Calculated properties

Within r2SCAN ΔSCF on HSE06 geometries, a Si atom (bonded to 4 C at 1.85 to 1.91 Å; 3.6 Å from the defect's centre; 5.7 Å into the 4H-SiC from the interface at the Si face (0001) of 4H-SiC) at interstitial H (charge -1; 7.1 Å into the 4H-SiC from the interface at the C face (000-1) of 4H-SiC) in a stack of N-incorporated SiO$_{2}$ on the polar surfaces of 4H-SiC (remark: atoms' shifts narrowly missed their lab check; one small model of the interface; the frozen core made Si's shifts 12% too large in test molecules) is found to have a core-level Si 2p binding-energy shift (relative to the mean line inside the 4H-SiC without the defect) of -0.35 eV.